| Formula | Symmetry | Method | Cell volume per atom [A^3/atom] |
|---|---|---|---|
| Ga<sub>8</sub>Y<sub>3</sub>Ca | R3m | PET-OMAD-S (machine-learned potential) | 19.2 |
| CuFeAg<sub>2</sub>P<sub>2</sub>O<sub>8</sub> | P-4 | PBEsol | 13.1 |